Task: estimate the PBEsol (partly with r²SCAN force constants) + T-matrix and Boltzmann transport result for nickel in an interstitial position in AlSb [F-43m] (defect conc. 1E20/cm³, charge 0) (remark: the same calculation in r2SCAN missed its lab check).
Answer: drop in κ$_{lat}$ at T = 300 K 44 % and additional thermal resistivity at 300 K 19 m K/kW

Q: What does r²SCAN + T-matrix and Boltzmann transport give for lithium in an interstitial position in diamond-cubic Ge (1E20 defects/cc, defect charge +1, free-carrier scattering off) (remark: this method missed its lab check on dopants that give free carriers)?
A: The drop in κ$_{lat}$ at T = 300 K is 10 % and the additional thermal resistivity at 300 K is 1.9 m K/kW.